Calculated properties

cubic Sc4CuAu3 [Im-3m] was studied in AM05 (remark: doubtful: the cell and its end members may not have kept one structure), where its energy of mixing from ScAu and ScCu in the Pm-3m structure equals 3.721 meV/atom.

B1 yttrium monosulfide was studied in DFT-r2SCAN, where its density of states within about 0.2 eV of the Fermi level equals 0.439 states/eV per atom and its mean Fermi velocity equals 9.027 10⁵ m/s.